First-principles data

Q: What does hybrid DFT (HSE06) give for In3GaSe4 (indium gallium selenide) [Pm-3m] (remark: doubtful)?
A: The ΔE_mix vs. Fm-3m InSe and Fm-3m GaSe is 8.770 meV per atom.

Q: What does DFT (PBEsol) give for InGaSe2 (indium gallium selenide) [P4/mmm] (remark: doubtful)?
A: The ΔE_mix vs. Fm-3m InSe and Fm-3m GaSe is 17.89 meV per atom.